RPBE//rev-vdW-DF2 run on surface reaction MoO₂Cl₂_ad → MoO₂Cl_ad + Cl_ad on Si-terminated Mo₃Si(110) in the presence of 11.8 coadsorbed O per nm², 1.35 nm² cell (remark: the layer has a lower arrangement that the search missed; the surface itself rearranges; the layer rearranges into a higher form than its reference, and a lower one may exist) finished: energy of the transition state less that on the clean surface, both relative to the gas = 2.33 eV
HSE06 run on interstitial H near the interface of Al2O3 on cation-terminated In0.5Ga0.5As(001), 0.4 Å into the amorphous Al2O3 from interface 1, the upper cation-terminated (001) face of In0.5Ga0.5As against Al2O3, bonded to 1 O at charge +1, bonded to 1 In at charge -1, Fermi level at the VBM of In0.5Ga0.5As, against H2 molecules (remark: one site in one model; includes a wider rearrangement of the stack; not converged with the cell's size; not checked against measurements) finished: formation energy (charge -1) = 1.59 eV